At the optB88-vdW level, tetragonal SnCo2Mn2Ti2Ge (P-4m2, #115) (remark: doubtful: it includes the strain energy of another functional's geometry) shows a TiMnCoGe–TiMnCoSn mixing energy (F-43m endmembers as reference) of 18.29 meV per atom.